DFT results

GGA-PBEsol predicts that the (11-20) surface of SrMg2As2 [P-3m1, No. 164] (d_slab = 4.4 Å) has a surface energy of 0.8 J/m². r2SCAN+D3(BJ) predicts that the (100) surface of K2NiF4-type dicalcium silicate (d_slab = 3.6 Å) has a surface energy of 1.3 J/m². r²SCAN predicts that the (110) surface of NiCuAl [I4mm] (6.2 Å film) has a surface energy of 1.6 J/m². r²SCAN gives the (110) surface of Ba5Ag [P4/mmm, No. 123] (d_slab = 8.8 Å) a surface energy of 0.3 J/m². PET-OMAD-S (machine-learned potential) predicts that the (11-20) surface of MgZn4S3Te2 [R3m, No. 160] (d_slab = 6.0 Å) has a surface energy of 0.3 J/m². HSEsol gives the (110) surface of beta-SrHN (d_slab = 10.4 Å) (remark: doubtful: it includes the strain energy of another functional's geometry) a surface energy of 0.6 J/m². HISS predicts that the (100) surface of Sc4Bi2O [I4/mmm] (4.3 Å film) (remark: doubtful: it includes the strain energy of another functional's geometry) has a surface energy of 0.9 J/m². LDA gives the (110) surface of MgZrCo2 [Fm-3m, No. 225] (d_slab = 6.5 Å) (remark: doubtful: it includes the strain energy of another functional's geometry) a surface energy of 2.1 J/m². r²SCAN gives the (010) surface of Ga5PAs2Sb2 [Cm, No. 8] (d_slab = 6.1 Å) a surface energy of 0.7 J/m². HISS+SOC predicts that the (11-20) surface of Mg2Zn3Se2Te3 [R3m, No. 160] (d_slab = 4.3 Å) (remark: doubtful: it includes the strain energy of another functional's geometry) has a surface energy of 0.3 J/m². PET-MAD-S 1.6 (machine-learned potential) gives the (010) surface of TaRu6Ga5 [Cmmm] (12.8 Å film) a surface energy of 1.9 J/m². r²SCAN predicts that the (010) surface of CoCrP2 [P21/m, No. 11] (d_slab = 9.2 Å) (remark: doubtful: it includes the strain energy of another functional's geometry) has a surface energy of 1.8 J/m².